When a Sr atom occupying a Hf lattice site paired with a Cu interstitial in m-hafnium(IV) oxide (charge -1, atom: Cu with 5 O at 1.95 to 2.53 Å and 3 Hf at 2.49 to 2.78 Å, part of the defect) is calculated with PBEsol ΔSCF on r²SCAN geometries (remark: such values missed their lab check, which had only other elements), the Cu 2p core-level shift with respect to Cu_Hf in the -3 charge state is 2.48 eV.